{"formula": "the gas-phase dissociative electron attachment e⁻ + TaCl5(py) → TaCl4(py) + Cl⁻", "case": "py: pyridine", "xc": "ωB97M-V//ωB97X-D3(BJ)", "remark": "not checked against measurements", "thermodynamic energy threshold E_thr at 0 K [eV]": 0.03}
{"formula": "gas-phase dissociative electron attachment e⁻ + NiCl2(SMe2) → NiCl2⁻ + Me2S", "xc": "PBE0-D3(BJ)//ωB97X-D3(BJ)", "remark": "not checked against measurements", "thermodynamic energy threshold E_thr at 0 K [eV]": -1.67}
{"formula": "the gas-phase dissociative electron attachment e⁻ + SnCl2(NMe3) → SnCl(NMe3)⁻ (as loosely held pieces) + Cl", "xc": "B2GP-PLYP-D3(BJ)//ωB97X-D3(BJ)", "remark": "not checked against measurements", "thermodynamic energy threshold E_thr at 0 K [eV]": 3.64}
{"formula": "gas-phase electron-impact dissociative ionization e + CH3CHFCH3 → CH3CHF⁺ + CH3 + 2e", "case": "parent molecule: 2-fluoropropane", "xc": "r²SCAN-D4//ωB97X-D3(BJ)", "thermodynamic energy threshold E_thr at 0 K [eV]": 11.46}
{"formula": "appearance of H⁺ from gaseous AlH(NH2) under electron impact (co-products: Al(NH2) + 2 e⁻)", "xc": "r²SCAN-D4//ωB97X-D3(BJ)", "remark": "not checked against measurements", "thermodynamic energy threshold E_thr at 0 K [eV]": 15.60}
{"formula": "the gas-phase dissociative ionization e⁻ + AsOCl → AsO + Cl⁺ + 2 e⁻", "xc": "B2GP-PLYP-D3(BJ)//ωB97X-D3(BJ)", "remark": "not checked against measurements", "thermodynamic energy threshold E_thr at 0 K [eV]": 16.25}
{"formula": "gas-phase dissociative electron attachment e⁻ + TaCl3(OMe) → TaCl2(OMe) + Cl⁻", "xc": "PBE0-D3(BJ)//ωB97X-D3(BJ)", "remark": "not checked against measurements", "thermodynamic energy threshold E_thr at 0 K [eV]": 0.83}
{"formula": "the gas-phase dissociative ionization e⁻ + SnH3(SH) → SnH2(SH)⁺ + H + 2 e⁻", "xc": "r²SCAN-D4//ωB97X-D3(BJ)", "remark": "not checked against measurements", "thermodynamic energy threshold E_thr at 0 K [eV]": 10.34}
{"formula": "reaction VOBr2(g) + e⁻ → VBr2⁻(g) + O(g)", "xc": "CCSD(T)//ωB97X-D3(BJ)", "remark": "not checked against measurements; some of this molecule's thresholds have a large triples correction", "thermodynamic energy threshold E_thr at 0 K [eV]": 4.43}
{"formula": "dipolar dissociation (DD) channel e⁻ + HfCl3(OH) → Cl⁻ + [HfCl2(OH)]⁺ + e⁻ (gas phase)", "xc": "PBE0-D3(BJ)//ωB97X-D3(BJ)", "remark": "not checked against measurements", "thermodynamic energy threshold E_thr at 0 K [eV]": 9.03}
{"formula": "gas-phase ion-pair formation e⁻ + WF5(OiPr) → WF5⁻ + OiPr⁺ (rearranged) + e⁻", "xc": "ωB97M-V//ωB97X-D3(BJ)", "remark": "not checked against measurements", "thermodynamic energy threshold E_thr at 0 K [eV]": 7.08}
{"formula": "gas-phase ion-pair formation e⁻ + Si(O)MeF → Si(O)Me⁺ + F⁻ + e⁻", "xc": "PBE0-D3(BJ)//ωB97X-D3(BJ)", "remark": "not checked against measurements", "thermodynamic energy threshold E_thr at 0 K [eV]": 11.24}
{"formula": "gas-phase dissociative electron attachment e⁻ + GeMe2Br2 → GeMe2Br + Br⁻", "xc": "PBE0-D3(BJ)//ωB97X-D3(BJ)", "remark": "not checked against measurements", "thermodynamic energy threshold E_thr at 0 K [eV]": 0.35}
{"formula": "gas-phase dissociative electron attachment e⁻ + TaF5(NCMe) → TaF5⁻ + MeCN", "case": "NCMe: acetonitrile", "xc": "ωB97M-V//ωB97X-D3(BJ)", "remark": "not checked against measurements", "thermodynamic energy threshold E_thr at 0 K [eV]": -0.21}
{"formula": "gas-phase dissociative electron attachment e⁻ + SnMe(vinyl) → Sn(vinyl) + CH3⁻", "xc": "r²SCAN-D4//ωB97X-D3(BJ)", "remark": "not checked against measurements", "thermodynamic energy threshold E_thr at 0 K [eV]": 2.31}
{"formula": "the gas-phase dissociative electron attachment e⁻ + InMe(OH)2 → In(OH)2 + CH3⁻", "xc": "PBE0-D3(BJ)//ωB97X-D3(BJ)", "remark": "not checked against measurements", "thermodynamic energy threshold E_thr at 0 K [eV]": 2.61}
{"formula": "dipolar dissociation (DD) channel e⁻ + HfCl3(OAc) → Cl⁻ + [HfCl2(OAc)]⁺ + e⁻ (gas phase)", "xc": "ωB97M-V//ωB97X-D3(BJ)", "remark": "not checked against measurements", "thermodynamic energy threshold E_thr at 0 K [eV]": 7.94}
{"formula": "the gas-phase dissociative electron attachment e⁻ + BMe2(OCH2CF3) → BMe(OCH2CF3) + CH3⁻", "xc": "B2GP-PLYP-D3(BJ)//ωB97X-D3(BJ)", "remark": "not checked against measurements", "thermodynamic energy threshold E_thr at 0 K [eV]": 4.38}
{"formula": "gas-phase dissociative ionization e⁻ + SnMe2(NH2) → SnMe2 + NH2⁺ + 2 e⁻", "xc": "CCSD(T)//ωB97X-D3(BJ)", "remark": "not checked against measurements", "thermodynamic energy threshold E_thr at 0 K [eV]": 13.21}
{"formula": "the gas-phase dissociative electron attachment e⁻ + Ga(NEt2)2 → Ga(NEt2) + NEt2⁻", "xc": "B2GP-PLYP-D3(BJ)//ωB97X-D3(BJ)", "remark": "not checked against measurements", "thermodynamic energy threshold E_thr at 0 K [eV]": 0.41}
{"formula": "reaction GeFCl3(g) + e⁻ → GeFCl2⁺(g) + Cl(g) + 2e⁻", "xc": "CCSD(T)//ωB97X-D3(BJ)", "remark": "not checked against measurements", "thermodynamic energy threshold E_thr at 0 K [eV]": 12.75}
{"formula": "the gas-phase dissociative ionization e⁻ + YOBr → YO⁺ + Br + 2 e⁻", "xc": "r²SCAN-D4//ωB97X-D3(BJ)", "remark": "not checked against measurements", "thermodynamic energy threshold E_thr at 0 K [eV]": 10.24}
{"formula": "reaction SiCl2(NH2)(g) + e⁻ → SiCl2(g) + NH2⁻(g)", "xc": "CCSD(T)//ωB97X-D3(BJ)", "remark": "not checked against measurements", "thermodynamic energy threshold E_thr at 0 K [eV]": 1.99}
{"formula": "gas-phase electron-impact dissociative ionization e + AlCl3(OH2) → AlCl3⁺ + H2O + 2e", "xc": "r²SCAN-D4//ωB97X-D3(BJ)", "remark": "not checked against measurements", "thermodynamic energy threshold E_thr at 0 K [eV]": 12.26}